Simulation summary

formula; case; theory; remark; surface stress along the 5.09 Å cell edge (tensile positive) [N/m]; surface stress f⊥ (perpendicular to the 5.09 Å cell edge, positive for tension) [N/m]; magnitude of the shear component of the surface stress along the 5.09 Å axis [N/m]
m-HfO₂ (011) slab in vacuum (P21/c, 3 cation layers); zero adsorbate coverage; r2SCAN+rVV10; not checked against measurements; -0.48; 4.42; 0.45